{"compound": "NpPd2Si2", "space_group": "I4/mmm", "method": "LDA", "remark": "not the ground state", "density of states within about 0.2 eV of the Fermi level [states/eV per atom]": 2.142, "spin polarisation near the Fermi level [%]": 66.40, "largest spin moment on one atom [μB]": 3.346}
{"compound": "ordered Mg0.25Zn0.25Hg0.5Se0.25Te0.75", "space_group": "Amm2", "method": "SCAN0", "computed band gap [eV]": 1.63}
{"compound": "Co1 Ru6", "space_group": "R-3m", "system": "under an applied pressure of 1.5 GPa", "method": "HSE06", "density of states within about 0.2 eV of the Fermi level [states/eV per atom]": 0.534, "spin polarisation near the Fermi level [%]": -12.97, "largest spin moment on one atom [μB]": 2.326}
{"compound": "C1 O2", "space_group": "P42/mnm", "method": "rVV10", "mean electron effective mass [m_e]": 0.71}
{"compound": "Cd5 Se1 Sn1 Te5", "space_group": "Pm", "system": "with the lattice vectors of SnGe5SeTe5", "method": "HSE06", "computed band gap [eV]": 0.00}
{"compound": "Co1 Ni6 Pt1 Si8", "space_group": "Pm", "system": "biaxially strained by -3% in the (001) plane", "method": "GFN1-xTB (tight binding)", "remark": "doubtful: it relaxed to a cell whose proportions differ from the given one's by over 8%", "volume [Å³/atom]": 13.6}
{"compound": "ordered NiAl0.5In0.5", "space_group": "Pmma", "system": "shear strain of +3.6% between the [010] and [100] directions", "method": "r2SCAN", "density of states within about 0.4 eV of the Fermi level [states/eV per atom]": 0.437, "energy relative to the unstrained cell [meV/atom]": 3.254, "shear stress [GPa]": 1.911}
{"compound": "Ge2 S1 Se2 Sn1", "space_group": "Imm2", "method": "r2SCAN+rVV10", "computed band gap [eV]": 0.00}
{"compound": "Bi1 O2 Y2", "space_group": "I4/mmm", "system": "uniaxial [100] strain of +3.6%, laterally clamped", "method": "OFR2", "density of states within about 0.2 eV of the Fermi level [states/eV per atom]": 0.134}
{"compound": "Co1 Ni3 Pd3", "space_group": "R3m", "method": "SevenNet-0 (machine-learned potential)", "bulk modulus [GPa]": 178}
{"compound": "As2 Lu3 Se1", "space_group": "P-3m1", "method": "SevenNet-l3i5 (machine-learned potential)", "volume [Å³/atom]": 23.2}
{"compound": "Cu3 Hg4 Pt1", "space_group": "Pmmm", "method": "rVV10", "density of states within about 0.2 eV of the Fermi level [states/eV per atom]": 0.295}
{"compound": "Ag2HgSiS2Te2", "space_group": "C2", "method": "r2SCAN", "volume [Å³/atom]": 26.4}
{"compound": "Bi4 Cd3 Cu4 Sn1", "space_group": "P-43m", "method": "HSE06", "remark": "doubtful: it includes the strain energy of another functional's geometry", "formation energy [eV/atom]": 0.04}
{"compound": "Mo2Re2S5Te3", "space_group": "P3m1", "method": "r2SCAN+D3(BJ)", "computed band gap [eV]": 0.00}
{"compound": "ScTaC2", "space_group": "Pmmn", "system": "-1% uniaxial strain along [100]", "method": "PBEsol", "volume [Å³/atom]": 11.4}